DFT results

Q: What does DFT (r2SCAN) give for an interstitial Sr in organosilicate glass (SiCOH) where methyl groups number one-third of the Si atoms (charge state q = +2, lowest-energy site per supercell, averaged over supercells) (remark: this method missed its lab check; the glass is a bond-switching model)?
A: The separation of the strontium atom from its closest neighbor is 2.55 angstrom.